| formula | system | method | remark | reactant adsorption energy before reaction (negative means binding) [eV] | energy change from the separated reactants to the product [eV] |
|---|---|---|---|---|---|
| Si(100)-(2×1), with one Cl on each dimer atom | etch step (*O)2(*SiCl)SiCl + HCl(g) → (*O)2SiCl2 + *SiHCl (HCl breaking the Si-Si dimer bond; O inserted in two of its back bonds), 1.18 nm² cell | HSE06-D3(BJ)//r2SCAN+rVV10 | not checked against measurements | -0.15 | -0.64 |